Computed values

We ran GGA-PBEsol on francium bismuth fluoride (Fr2BiF6) (space group P-3m1) and found that its calculated energy band gap is 0.00 eV.
When InAl3GaP3As2 (space group Cm) is calculated with HSE, the calculated energy band gap is 2.21 eV.
When a (010)-oriented surface of Pt-In compound Pt5In2 (space group Cccm) (film thickness 12.2 Å) is calculated with GGA-PBEsol, the calculated energy band gap is 0.00 eV.
We ran HSE12s on a (100)-oriented surface of magnesium gallium arsenide (MgGaAs) (space group C2) (film thickness 14.8 Å) and found that its calculated energy band gap is 0.45 eV.